DFT results

r²SCAN+rVV10 run on a 4-atom Ir cluster on TiN(111), with a full layer of O in the places of the next N, and H on one O in three, lowest flat-lying form (remark: an idealized termination; the flat form isn't level) finished: d_min(Ir-Ir) in the cluster = 2.36 Å, d_min(O_surf) = 2.01 Å, overall charge state of the cluster from Bader charge analysis = 0.31 e, net Hirshfeld spin moment of the cluster = 5.2 μ_B, cluster/support interaction energy with the isolated cluster kept at its adsorbed geometry (positive for attraction) = 3.31 eV
r²SCAN+rVV10 run on iridium cluster (n = 5) on a bare ZrN(100) substrate, lowest heaped or upright form finished: d_min(Ir-Ir) in the cluster = 2.60 Å, d_min(N_surf) = 1.99 Å, overall charge state of the cluster from Bader charge analysis = -2.74 e, net Hirshfeld spin moment of the cluster = 0.0 μ_B, cluster/support interaction energy with the isolated cluster kept at its adsorbed geometry (positive for attraction) = 16.89 eV
r²SCAN+rVV10 run on Ir5 supported on trimethylsilylated α-cristobalite SiO2(101) with OSiMe3 and OH surface densities of 2.4 and 2.4 nm⁻², respectively, lowest heaped or upright form (remark: may include a change of the surface itself; an atom lies within the surface) finished: d_min(Ir-Ir) in the cluster = 2.46 Å, d_min(H_surf) = 1.79 Å, overall charge state of the cluster from Bader charge analysis = -0.05 e, net Hirshfeld spin moment of the cluster = 2.8 μ_B, cluster/support interaction energy with the isolated cluster kept at its adsorbed geometry (positive for attraction) = 3.34 eV
DFT-PBEsol run on iridium cluster (n = 4) on a bare RuO2(110) substrate, lowest flat-lying form (remark: the slab's magnetism may be an artefact) finished: d_min(Ir-Ir) in the cluster = 2.36 Å, d_min(O_surf) = 1.92 Å, overall charge state of the cluster from Bader charge analysis = 1.28 e, net Hirshfeld spin moment of the cluster = 0.4 μ_B, cluster/support interaction energy with the isolated cluster kept at its adsorbed geometry (positive for attraction) = 9.21 eV
r²SCAN+rVV10 run on Ir2 on S-deficient monolayer MoS2 (freestanding, one S vacancy per 16 top S sites), lowest flat-lying form finished: d_min(Ir-Ir) in the cluster = 2.34 Å, d_min(S_surf) = 2.29 Å, overall charge state of the cluster from Bader charge analysis = -0.16 e, net Hirshfeld spin moment of the cluster = 0.0 μ_B, cluster/support interaction energy with the isolated cluster kept at its adsorbed geometry (positive for attraction) = 6.21 eV
DFT-PBEsol run on Rh(111)-supported Ir6 cluster, lowest heaped or upright form finished: d_min(Ir-Ir) in the cluster = 2.45 Å, d_min(Rh_surf) = 2.49 Å, overall charge state of the cluster from Bader charge analysis = -0.20 e, net Hirshfeld spin moment of the cluster = 0.0 μ_B, cluster/support interaction energy with the isolated cluster kept at its adsorbed geometry (positive for attraction) = 16.07 eV
r²SCAN+rVV10 run on 2-atom Ir cluster on hydroxylated monoclinic HfO2(-111), with 2.3 terminal OH and 2.3 bridging OH per nm², lowest form found, including any reaction with the surface (remark: it reacts with the surface, and a lower structure may well be missing) finished: d_min(Ir-Ir) in the cluster = 2.54 Å, d_min(O_surf) = 1.92 Å, overall charge state of the cluster from Bader charge analysis = -0.04 e, net Hirshfeld spin moment of the cluster = 0.0 μ_B, cluster/support interaction energy with the isolated cluster kept at its adsorbed geometry (positive for attraction) = 4.85 eV
r²SCAN+rVV10 run on Ir_6 cluster on β-Si3N4(10-10) with 4.5 NH2 and 4.5 NH groups per nm², lowest flat-lying form (remark: may include a change of the surface itself; the program warned about an electronic state; the flat form isn't level) finished: d_min(Ir-Ir) in the cluster = 2.31 Å, d_min(N_surf) = 2.12 Å, overall charge state of the cluster from Bader charge analysis = -0.39 e, net Hirshfeld spin moment of the cluster = 0.0 μ_B, cluster/support interaction energy with the isolated cluster kept at its adsorbed geometry (positive for attraction) = 5.19 eV
r²SCAN+rVV10 run on Ir_2 on clean W-terminated WC(0001), lowest heaped or upright form finished: d_min(Ir-Ir) in the cluster = 2.35 Å, d_min(W_surf) = 2.52 Å, overall charge state of the cluster from Bader charge analysis = -0.88 e, net Hirshfeld spin moment of the cluster = 2.3 μ_B, cluster/support interaction energy with the isolated cluster kept at its adsorbed geometry (positive for attraction) = 6.42 eV
r²SCAN+rVV10 run on Pt(111)-supported Ir6 cluster, lowest flat-lying form finished: d_min(Ir-Ir) in the cluster = 2.52 Å, d_min(Pt_surf) = 2.58 Å, overall charge state of the cluster from Bader charge analysis = 0.34 e, net Hirshfeld spin moment of the cluster = 2.7 μ_B, cluster/support interaction energy with the isolated cluster kept at its adsorbed geometry (positive for attraction) = 15.75 eV
r²SCAN+rVV10 run on iridium cluster (n = 2) on a bare AlN(10-10) substrate, lowest flat-lying form finished: d_min(Ir-Ir) in the cluster = 2.40 Å, d_min(N_surf) = 2.01 Å, overall charge state of the cluster from Bader charge analysis = -0.74 e, net Hirshfeld spin moment of the cluster = 0.1 μ_B, cluster/support interaction energy with the isolated cluster kept at its adsorbed geometry (positive for attraction) = 6.02 eV
r²SCAN+rVV10 run on Ir_3 cluster on 1L-MoSe2, lowest heaped or upright form finished: d_min(Ir-Ir) in the cluster = 2.41 Å, d_min(Se_surf) = 2.33 Å, overall charge state of the cluster from Bader charge analysis = -0.12 e, net Hirshfeld spin moment of the cluster = 2.5 μ_B, cluster/support interaction energy with the isolated cluster kept at its adsorbed geometry (positive for attraction) = 4.30 eV
r²SCAN+rVV10 run on Ir_2 cluster on a 1T-SnS2 monolayer, lowest form found, including any reaction with the surface (remark: it reacts with the surface, and a lower structure may well be missing) finished: d_min(Ir-Ir) in the cluster = 2.82 Å, d_min(S_surf) = 2.24 Å, overall charge state of the cluster from Bader charge analysis = 0.03 e, net Hirshfeld spin moment of the cluster = 0.0 μ_B, cluster/support interaction energy with the isolated cluster kept at its adsorbed geometry (positive for attraction) = 10.64 eV
r²SCAN+rVV10 run on Ir_2 cluster on 1L-WSe2, lowest flat-lying form (remark: the flat form isn't level) finished: d_min(Ir-Ir) in the cluster = 2.41 Å, d_min(Se_surf) = 2.32 Å, overall charge state of the cluster from Bader charge analysis = -0.17 e, net Hirshfeld spin moment of the cluster = 1.7 μ_B, cluster/support interaction energy with the isolated cluster kept at its adsorbed geometry (positive for attraction) = 2.37 eV
DFT-PBEsol run on Ir_3 on tetragonal W2N (β-Mo2N type), clean (001) surface, lowest form found, including any reaction with the surface (remark: it reacts with the surface, and a lower structure may well be missing; the surface is metastable, as it has a lower form) finished: d_min(Ir-Ir) in the cluster = 2.65 Å, d_min(N_surf) = 1.98 Å, overall charge state of the cluster from Bader charge analysis = -1.71 e, net Hirshfeld spin moment of the cluster = 0.0 μ_B, cluster/support interaction energy with the isolated cluster kept at its adsorbed geometry (positive for attraction) = 18.29 eV
r²SCAN+rVV10 run on a 6-atom Ir cluster on graphene, lowest flat-lying form finished: d_min(Ir-Ir) in the cluster = 2.26 Å, d_min(C_surf) = 2.17 Å, overall charge state of the cluster from Bader charge analysis = 0.43 e, net Hirshfeld spin moment of the cluster = 0.0 μ_B, cluster/support interaction energy with the isolated cluster kept at its adsorbed geometry (positive for attraction) = 1.61 eV
r²SCAN+rVV10 run on supported Ir cluster (2 atoms) on clean TiO2(110) in the rutile structure, lowest heaped or upright form (remark: depends on the slab's thickness) finished: d_min(Ir-Ir) in the cluster = 2.25 Å, d_min(O_surf) = 2.08 Å, overall charge state of the cluster from Bader charge analysis = 0.25 e, net Hirshfeld spin moment of the cluster = 2.1 μ_B, cluster/support interaction energy with the isolated cluster kept at its adsorbed geometry (positive for attraction) = 2.52 eV
DFT-PBEsol run on a 2-atom Ir cluster on bare β-Mo2N(001), lowest flat-lying form finished: d_min(Ir-Ir) in the cluster = 2.75 Å, d_min(N_surf) = 1.91 Å, overall charge state of the cluster from Bader charge analysis = -1.06 e, net Hirshfeld spin moment of the cluster = 0.0 μ_B, cluster/support interaction energy with the isolated cluster kept at its adsorbed geometry (positive for attraction) = 10.51 eV
r²SCAN+rVV10 run on Mo(110)-supported Ir4 cluster, lowest heaped or upright form finished: d_min(Ir-Ir) in the cluster = 2.49 Å, d_min(Mo_surf) = 2.40 Å, overall charge state of the cluster from Bader charge analysis = -2.21 e, net Hirshfeld spin moment of the cluster = 0.0 μ_B, cluster/support interaction energy with the isolated cluster kept at its adsorbed geometry (positive for attraction) = 16.42 eV
DFT-PBEsol run on a 3-atom Ir cluster on bare RuAl(110), lowest flat-lying form finished: d_min(Ir-Ir) in the cluster = 2.54 Å, d_min(Ru_surf) = 2.40 Å, overall charge state of the cluster from Bader charge analysis = -2.61 e, net Hirshfeld spin moment of the cluster = 0.0 μ_B, cluster/support interaction energy with the isolated cluster kept at its adsorbed geometry (positive for attraction) = 14.20 eV
r²SCAN+rVV10 run on W(110)-supported Ir6 cluster, lowest heaped or upright form finished: d_min(Ir-Ir) in the cluster = 2.52 Å, d_min(W_surf) = 2.43 Å, overall charge state of the cluster from Bader charge analysis = -3.50 e, net Hirshfeld spin moment of the cluster = 0.6 μ_B, cluster/support interaction energy with the isolated cluster kept at its adsorbed geometry (positive for attraction) = 25.75 eV
r²SCAN+rVV10 run on iridium cluster (n = 4) on a bare alpha-phase Al2O3(0001) substrate, lowest flat-lying form (remark: the flat form isn't level) finished: d_min(Ir-Ir) in the cluster = 2.38 Å, d_min(O_surf) = 2.16 Å, overall charge state of the cluster from Bader charge analysis = -0.47 e, net Hirshfeld spin moment of the cluster = 3.9 μ_B, cluster/support interaction energy with the isolated cluster kept at its adsorbed geometry (positive for attraction) = 5.86 eV
r²SCAN+rVV10 run on Ir_2/CoSi2(111) (bare, Si-Co-Si-terminated), lowest form found, including any reaction with the surface (remark: it reacts with the surface, and a lower structure may well be missing) finished: d_min(Ir-Ir) in the cluster = 2.73 Å, d_min(Si_surf) = 2.32 Å, overall charge state of the cluster from Bader charge analysis = -2.65 e, net Hirshfeld spin moment of the cluster = 0.0 μ_B, cluster/support interaction energy with the isolated cluster kept at its adsorbed geometry (positive for attraction) = 11.49 eV
r²SCAN+rVV10 run on a 4-atom Ir cluster on bare wurtzite ZnO(10-10), lowest heaped or upright form finished: d_min(Ir-Ir) in the cluster = 2.36 Å, d_min(O_surf) = 2.09 Å, overall charge state of the cluster from Bader charge analysis = 0.13 e, net Hirshfeld spin moment of the cluster = 1.9 μ_B, cluster/support interaction energy with the isolated cluster kept at its adsorbed geometry (positive for attraction) = 6.76 eV